Task: estimate the PBE result for monoclinic ZnAl [Cm, no. 8].
Answer: shortest distance from Zn to another atom 2.794 Å